[r2SCAN] vacant O site with 2 N occupying 2 adjacent O sites, near the amorphous SiO2/amorphous InGaZnO4 interface, a-InGaZnO4 side of interface 2, d = 1.2 Å (remark: one site in one model; includes a wider rearrangement of the stack; a lower structure may be missing; not checked against measurements): reaction energy for passivation with N2 and O2 molecules as sources and sinks of atoms (negative if exothermic), E_F at mid-gap of amorphous InGaZnO4 = 7.17 eV